Simulation summary

Within HSE06 ΔSCF on r²SCAN+rVV10 geometries, a surface Al atom (bonded to 4 O; 2.4 Å below the adsorbate-free surface's top heavy atom) beside reacted ZrCl4 (split into Cl3Zr (on Al and O) and Cl (on Al)) on bare amorphous Al2O3 (coverage 0.90 per nm²) (remark: its lab check passed, but had no case like this; one small patch, and a learned potential made the glass; other products may be lower) is found to have a core-level Al 2p3/2 binding-energy shift (relative to the substrate's own line) of 0.44 eV.
A Cl atom (in Cl3Hf; bonded to Hf; accepting an H bond from O) of reacted HfCl4 (split into Cl3Hf (on O and Y) and Cl (on Y)) on hydroxylated bixbyite Y2O3(111) surface with 3.1 bridging OH groups per nm² (surface concentration Γ = 0.52 nm⁻²) was studied in r²SCAN ΔSCF on r²SCAN+rVV10 geometries (remark: its lab check passed, but had no case like this; other products may be lower), where its core-level Cl 2p3/2 binding energy (from the vacuum level of the adsorbate-free surface, calibrated to one measured line) equals 202.21 eV.
a free-standing (101) slab of polar orthorhombic (Pca21) HfO2 with 8 cation layers (polar axis: c, adsorbate: O as peroxide, atoms added per face per cell: 1, cell area: 36 Å²) was studied in one-shot HSE06 on r²SCAN+rVV10 orbitals and geometries (remark: not checked against measurements; includes the effect of the field from its faces' net charge; the bare film is only metastable; it may have no barrier to the lower form; only metastable), where its energy change from the bare film (per O added as a peroxide, taking up O2, negative if favorable) equals -0.202 eV.
the reaction CH3OH* → CH3* + OH* on Rh(111) precovered with 1.3 hfac per nm² (1.57 nm² cell, hfac: hexafluoroacetylacetonate) was studied in r²SCAN+rVV10//rev-vdW-DF2 (remark: the same calculation in rev-vdW-DF2 missed its lab check on clean surfaces' barriers; the barrier may be too high, as the path starts above the reactants' lowest state; the slab's lower magnetic state isn't used), where its activation barrier from the adsorbed reactant equals 2.26 eV, its reverse activation barrier from the separately adsorbed products equals 2.41 eV and its energy of the transition state relative to the gas-phase reactant equals 0.92 eV.